First-principles data

Within r²SCAN-D4//ωB97X-D3(BJ), the gas-phase dissociative electron attachment e⁻ + GeCpCl3 → GeCl3⁻ + Cp (remark: not checked against measurements) is found to have a minimum energy thermochemically required for the reaction at 0 K of -1.40 eV.

Within r²SCAN-D4//ωB97X-D3(BJ), the reaction RhCl(NH₂)(g) + e⁻ → Rh(NH₂)⁺(g) + Cl(g) + 2e⁻ (remark: not checked against measurements; a ground state's spin is unsure) is found to have a minimum energy thermochemically required for the reaction at 0 K of 11.01 eV.

Within CCSD(T)//ωB97X-D3(BJ), the CoF₂⁻ + Cl dissociation channel of electron attachment to an isolated CoF₂Cl molecule (remark: not checked against measurements; spin-contaminated) is found to have a minimum energy thermochemically required for the reaction at 0 K of 0.12 eV.

the gas-phase dissociative electron attachment e⁻ + TeH → Te + H⁻ was studied in PBE0-D3(BJ)//ωB97X-D3(BJ) (remark: not checked against measurements), where its minimum energy thermochemically required for the reaction at 0 K equals 2.13 eV.